Computed values

| formula | case | functional | remark | initial-state O 1s binding-energy shift (relative to its element's mean in the defect-free film) [eV] | initial-state O 1s binding-energy shift (relative to the same atom without the defect) [eV] |
|---|---|---|---|---|---|
| amorphous Ga-Zn-O with Ga:Zn = 2:1 | O atom (bonded to 2 Ga and 1 Zn; 1.63 Å from the defect) at an O vacancy with one H 3.4 Å away (charge +1; as H on metal; the missing O was bonded to 2 Ga and 1 Zn; the metals nearest to the vacant site are Ga at 1.7 Å, Ga at 2.0 Å, Zn at 2.1 Å, Ga at 3.3 Å and Zn at 3.4 Å) | DFT (r2SCAN) | not checked against measurements; a learned potential made the glass; without the cell's charged background, about 0.2 eV higher per unit of positive charge; with the core hole its sign may differ | 0.37 | 0.85 |